First-principles data

At the r²SCAN+rVV10 level, antipolar orthorhombic (Pbca) Hf0.75Zr0.25O2 doped with 3.12 cat.% Sr, charge-compensated by oxygen vacancies on 1.56% of the O sites (fully relaxed, single Hf23Zr8SrO63 SQS) shows a mean atomic charge of Sr from Bader analysis of 1.59 e, a mean atomic charge of Hf from Bader analysis of 2.73 e, a mean atomic charge of Zr from Bader analysis of 2.68 e and a mean atomic charge of O from Bader analysis of -1.36 e.